zirconium-doped Pca2_1 HfO2 (75% of cation sites) with the dopants filling neighbouring cation planes perpendicular to the polar c axis successively, stress-free, Zr24Hf8O64 cell, uniform polarization reversal through the tetragonal structure / r2SCAN+rVV10 (remark: this method missed its lab check; real films switch at far lower fields) / homogeneous-switching coercive field from the path's steepest slope, forward 12.8 MV/cm / intrinsic coercive field from max. dE/dP along the path, backward switching 12.9 MV/cm